The band of the Hf-N stretch of N bonded to two C and Hf (mixed with the rock of CH3 bonded to C; skeletal bend at N bonded to two C and Hf; 3 modes per cell) at the reacting site after the step Si-H* + Hf(NEtMe)4 → Si-Hf(NEtMe)3* + HNEtMe on dimerized Si(100) slab (2×1 reconstruction, one terminal H per dimer atom) (1.2 nm² cell) was studied in rev-vdW-DF2 (remark: not checked against measurements; the product may have lower forms), where its I_IR per cell (E ⊥ surface) equals 2.7 km/mol.
Within r2SCAN+rVV10, the band of the antisymmetric Si-Cl stretch of Cl bonded to Si (mixed with the skeletal bend at Si bonded to three Cl and O; 2 modes per cell) at the reacting site after the step Hf-O-H* + SiCl4 → Hf-O-SiCl3* + HCl (earlier: HfCl4 binds at O-H and loses Cl as HCl, then H2O replaces the grafted group's Cl with OH, releasing HCl (three times)) on α-cristobalite SiO2(101) with 4.9 single silanols per nm² (1.6 nm² cell) (remark: not checked against measurements; the product may have lower forms) is found to have an I_IR per cell (E ⊥ surface) of 40 km/mol.